rSCAN predicts that CuGaOTe (R3m) (P = 2 GPa) has an electronic density of states near the Fermi level (within about 0.2 eV) of 0.359 states/eV per atom.